crystal & space group & system & functional & remark & result & experiment \\
\hline
In$_2$Al$_2$N$_3$P & No. 6 & - & HSE & - & density of states within about 0.4 eV of the Fermi level 0.025 states/eV per atom & - \\
A15 Ta$_3$Sn & - & Cu replacing Ta (Cu$_{\mathrm{Ta}}$), 1 out of 24 & HSE & - & density of states within about 0.4 eV of the Fermi level 0.624 states/eV per atom & - \\
Sc2S & P63mc & neutral N interstitial, 24-atom cell & r²SCAN & - & density of states within about 0.4 eV of the Fermi level 0.744 states/eV per atom & - \\
Ti8C3N2 & C2/m & Nb substituting for Ti (next to 3 C and 1 N), 1 in 16 & r²SCAN & - & lattice constant a 10.52 Å; lattice constant b 6.054 Å; lattice constant c 5.278 Å; mean distance from the doped site to its 4 nearest neighbours 2.182 Å; change in volume per atom 0.527 % & - \\
ZrPd$_6$Zn intermetallic & No. 123 & neutral O in an interstitial position (O$_{\mathrm{i}}$), 32-atom supercell, referenced to the pure elements & r²SCAN & - & formation energy -0.83 eV & - \\
Hf$_2$PtSe$_4$Te$_2$ & - & free-standing 2D crystal & HSE & doubtful & ionization potential 5.19 eV & - \\
copper tantalum niobium selenide Cu$_6$TaNbSe$_8$ & No. 216 & - & HSE & - & computed widest gap near the Fermi level 2.373 eV; computed gap between filled and empty levels 2.373 eV & - \\
calcium tin oxide Ca$_2$SnO$_4$ & No. 55 & - & SG4 & - & computed band gap 2.93 eV & band gap = 5.05 eV \\
radium strontium platinum oxide Ra$_2$SrPtO$_6$ & No. 225 & (110) surface plane, d$_{slab}$ = 6.1 Å & mBEEF & - & work function 4.18 eV & - \\
Ag2Te3 & Immm & (001) surface, 9.9 Å film & r²SCAN & - & computed band gap 0.00 eV & - \\
Ti3NbAl12 & Im-3m & - & MACE-MPA-0 (machine-learned potential) & - & formation energy -0.36 eV per atom & - \\
beryllium zinc sulfide BeZnS$_2$ & No. 8 & (010) surface plane, d$_{slab}$ = 7.2 Å & BEEF-vdW & - & computed band gap 3.40 eV & - \\
TaAu2Cu & P4/mmm & - & BEEF-vdW & - & density of states within about 0.4 eV of the Fermi level 0.553 states/eV per atom & - \\
calcium tungsten boride CaW$_2$B$_6$ & No. 71 & neutral vacant B site (Va$_{\mathrm{B}}$) (3-fold site), calculated in a cell of 27 atoms & r²SCAN & - & mean outward shift of the defect site's first shell of neighbours 0.089 Å; largest shift of a host atom 0.324 Å & - \\
InBi intermetallic & No. 129 & (100) surface plane, d$_{slab}$ = 7.3 Å & DFT-LDA & doubtful & density of states within about 0.2 eV of the Fermi level 0.550 states/eV per atom & - \\
Ta4Mo & I4/mmm & (001) surface, 8.2 Å film & r²SCAN & - & surface energy 3.04 J/m² & - \\
Zr2TiPdTe8 & - & sheet & HSE & - & computed widest gap near the Fermi level 0.214 eV; computed gap between filled and empty levels 0.214 eV & - \\
In$_8$Te$_4$Se$_3$S & No. 6 & neutral vacant Te site (Va$_{\mathrm{Te}}$) (site 1 of 4), 32-atom supercell, referenced to the pure elements & rVV10 & - & formation energy 1.72 eV & - \\
Bi$_2$Pd intermetallic & No. 225 & (110) surface plane, d$_{slab}$ = 7.2 Å & r²SCAN & - & surface energy 0.50 J/m² & - \\
indium gallium aluminum arsenide In$_3$GaAl$_3$As$_7$ & No. 44 & neutral vacant As site (Va$_{\mathrm{As}}$) (site 2 of 7), calculated in a cell of 28 atoms & HSE & - & computed widest gap near the Fermi level 0.535 eV; computed gap between filled and empty levels 0.000 eV & - \\
La2Pd6Sn & P-3 & neutral Pd interstitial, 27-atom cell & HSE12s & doubtful: the average over energy may be far from the value at the Fermi level itself, and can even change the other way & density of states within about 0.4 eV of the Fermi level 0.428 states/eV per atom & - \\
Mg$_5$Rh$_6$Cu intermetallic & No. 12 & Au replacing Rh (Au$_{\mathrm{Rh}}$) (next to 2 Cu, 6 Mg and 6 Rh), 1 out of 12 & SevenNet-0 (machine-learned potential) & - & substitution energy -0.57 eV & - \\
terbium silver telluride TbAgTe$_2$ & No. 113 & (100) surface plane, d$_{slab}$ = 3.5 Å & HISS & not the ground state & computed band gap 1.71 eV & - \\
MnP-type PdSi & Pnma & Cu substituting for Pd, 1 in 16 & r²SCAN & - & substitution energy 1.44 eV & - \\